Simulation summary

Mg2Ni3Si [R-3m, No. 166]
functional: r²SCAN+rVV10
mean density of states in a window of roughly ±0.4 eV centred on EF: 0.413 states/eV per atom

Fe13Ir3 [P4/mmm, No. 123]
functional: DFT-HSE06
formation enthalpy: -0.2 eV atom⁻¹

YbPd2Pt [P4/mmm]
functional: PET-OMat-S (machine-learned potential)
elastic Debye temperature θD: 270.6 K

YSc3In2N6 [P-3m1, No. 164], neutral N-site vacancy (next to 3 In and 3 Sc), vs. pure elements, 36 atoms/cell
functional: DFT-HSE06
remark: doubtful: it includes the strain energy of another functional's geometry
E_form: 2.6 eV

MgHf2O5 [Cmcm], (001) surface, 10.4 Å film
functional: r²SCAN+rVV10
remark: doubtful: it includes the strain energy of another functional's geometry
surface formation energy: 2.1 J/m²

Y8Cu3Au3Zn2 [I4/mmm, No. 139]
functional: DFT-r2SCAN
formation enthalpy: -0.5 eV atom⁻¹

Ba3NiSb2O9 [P-3m1], neutral Cu interstitial, 30-atom cell, from the pure elements
functional: DFT-HSE06
remark: doubtful: it includes the strain energy of another functional's geometry
E_form: 3.7 eV

Pt6NiZn2(0 1 0) slab [Fmmm, No. 69], 11.2 Å thick layer
functional: DFT-PBEsol
work function: 5.7 eV

Co3AuSn2 [P-3m1, No. 164]
functional: PBEsol+DMFT
highest long-lived on-site d-electron moment in the paramagnetic (PM) phase: 0.429 Bohr magnetons
maximum short-time (τ = 0) d-shell moment: 1.431 Bohr magnetons
quasiparticle mass enhancement 1/Z: 1.775

MgZn2Te3 [I-4m2], (100) surface, 10.9 Å film
functional: DFT-r2SCAN
CBM depth below vacuum: 3.3 eV

Sr3Al2SnGe [Imm2, No. 44], neutral Al antisite on the Sn site, supercell of 35 atoms
functional: DFT-PBEsol
mean density of states in a window of roughly ±0.4 eV centred on EF: 0.372 states/eV per atom

BeHg3S4(1 0 0) slab [I-42m, No. 121], 8.4 Å thick layer
functional: DFT-r2SCAN
CBM depth below vacuum: 5.3 eV